Calculated properties

compound	space group	case	method	remark	result
TiCu2Sb	P4/mmm, No. 123	-	HSE	-	wavenumber of the lowest-lying optical phonon at the Brillouin zone centre (negative if imaginary) 99.42 cm⁻¹
ordered BaSn0.5Ge0.5	Amm2, No. 38	+0.75% biaxial strain in the (001) plane	MACE-MPA-0 (machine-learned potential)	-	strain-induced change in total energy 0.858 meV per atom; mean biaxial stress (tension positive) 0.496 GPa
Mg5Au3	Cmmm, No. 65	-	GGA-PBEsol	-	wavenumber of the lowest-lying optical phonon at the Brillouin zone centre (negative if imaginary) 19.70 cm⁻¹
Sc2ZrN3	Immm, No. 71	-	LAK	-	average DOS within approximately ±0.2 eV of the Fermi level 0.186 states/eV per atom
Li3RhO4	Cmmm, No. 65	-	HSE	not the ground state	formation energy -1.46 eV/atom
Y4AsS3	I4/mmm, No. 139	-	GGA-PBEsol	-	volume per atom 21.2 Å³ per atom
Co3MoN4	Pmn2_1, No. 31	-	r²SCAN	-	volume per atom 9.9 Å³ per atom
NaRhSe2	R3m	-	GGA-PBEsol	without LO-TO splitting	highest Γ-point phonon frequency 240 cm⁻¹